Computed values

Fe2PtNi (space group R-3m), (10-10) surface, 4.5 Å film by DFT-r2SCAN -> vacuum work function 4.84 eV
Nb3S (space group C2, #5), tantalum dopant on a niobium site (4-fold site), sublattice concentration 1/24 by DFT-PBEsol -> average DOS within approximately ±0.4 eV of the Fermi level 0.626 states/eV per atom
Sc4ZrRu5 (space group P4/mmm) by HISS -> calculated energy gap 0.00 eV
Ag2HgSiS3Te (space group Cm, #8) by DFT-PBEsol -> minimum optical phonon frequency ω_min at the Γ point (imaginary modes negative) 20.54 1/cm
6R-tantalum(IV) sulfide, antimony dopant on a sulfur site (site 1 of 4), sublattice concentration 1/16 by r²SCAN+rVV10 (remark: doubtful: the cells may differ in a second way, such as a distortion that only some of them made, so their differences needn't come from the stated change) -> average DOS within approximately ±0.4 eV of the Fermi level 0.491 states/eV per atom
CuAsSe2, slab model of the (100) surface, ≈8-Å-thick layer with the outermost As substituted by P, indices in the ordered crystal's lattice basis by DFT-HSE06 -> E_vac − E_VBM 5.60 eV
Sc14HfTi (space group Amm2, #38), neutral titanium self-interstitial, 32-atom supercell by WC -> average DOS within approximately ±0.4 eV of the Fermi level 1.514 states/eV per atom
HfMo2Ti2S5Se5 (space group Cm, #8) by BEEF-vdW (remark: doubtful: it includes the strain energy of another functional's geometry) -> Hf3Ti2S5Se5–Mo3Ti2S5Se5 mixing energy (Cm endmembers as reference) 65.35 meV atom⁻¹
Ta7Mo (space group I4/mmm, #139), (100) face, film thickness 4.6 Å by DFT-PBEsol -> calculated energy gap 0.00 eV
Mo4NiCuAl10 (space group Pmmm, #47), neutral aluminum vacancy (next to 8 Al and 4 Mo), 32-atom supercell, referenced to the pure elements by SevenNet-l3i5 (machine-learned potential) -> energy of formation 2.19 eV
ScZrIn (space group I4mm, #107), (100) face, film thickness 8.2 Å by vdW-DF2 (remark: doubtful: it includes the strain energy of another functional's geometry) -> surface energy per unit area 1.24 J/m2
Hf4TiN5 (space group I4/m, #87), (100) face, film thickness 7.0 Å by DFT-r2SCAN -> vacuum work function 2.45 eV
Pt9CuSn2 (space group P4/mmm, #123), silver dopant on a platinum site (site 4 of 4), sublattice concentration 1/18 by DFT-r2SCAN -> average DOS within approximately ±0.4 eV of the Fermi level 0.661 states/eV per atom
CoNiPt2 (space group P-1, #2) by WC -> total magnetic moment per atom 0.84 Bohr magnetons per atom
Ca6NiAs2 (space group P-62m) by PET-OMat-S (machine-learned potential) -> formation energy per atom -0.62 eV/atom
TiNbCo6 (space group Fm-3m, #225), neutral hydrogen interstitial, 32-atom supercell, referenced to the pure elements by DFT-HSE06 (remark: doubtful: it includes the strain energy of another functional's geometry) -> energy of formation -0.32 eV
magnesium germanium nitride (MgGeN2) (space group P21/c, #14) by PET-OMat-S+D3(BJ) (machine-learned potential) (remark: without LO-TO splitting) -> top zone-centre optical mode 798 1/cm
K2NaScF6 (space group I4/m, #87), (100) face, film thickness 8.9 Å by DFT-HSE06 -> E_vac − E_VBM 8.21 eV
Zn2TiO4 (space group P4322) by r²SCAN+rVV10 -> formation energy per atom -2.41 eV/atom [experiment: formation enthalpy = -1649.8 kJ/mol (tetragonal, 298 K)]
Sr3IrN3 (space group P63/m, #176), carbon dopant on a nitrogen site, sublattice concentration 1/12 by DFT-HSE06 -> energy of substitution 1.28 eV
HAlSO5 (space group C2/c), Ge substituting for Al, 1 in 4 by TM -> net magnetic moment of the simulation cell (spin only) 1 Bohr magnetons, highest spin magnetic moment among all atomic sites 0.389 Bohr magnetons
CdAl2SnO6 (space group R3, #146), thallium dopant on a cadmium site, sublattice concentration 1/7 by DFT-HSE06 (remark: doubtful) -> net magnetic moment of the simulation cell (spin only) 1 Bohr magnetons
PtCo2NiIrAl5 (space group Cm, #8) by DFT-r2SCAN -> total magnetic moment per atom 0.26 Bohr magnetons per atom
Ca3Cu2Ni2As4 (space group P-3m1, #164), neutral copper antisite on the arsenic site (4-fold site), 33-atom supercell by DFT-r2SCAN -> average outward displacement of the defect's nearest neighbors 0.178 Å, largest atomic shift in the host crystal 0.251 Å